Computed values

According to HSE06, VRaS3 in Cmc2_1, orthorhombic has a calculated E_g^dir of 1.98 eV and a calculated E_gap with SO coupling of 1.95 eV.